First-principles data

PBEsol run on FeCoNi14 (Amm2) finished: ΔE_f = 0.00 eV per atom
PBEsol run on PdSnTa₆ (P3) finished: ΔE_f = -0.09 eV per atom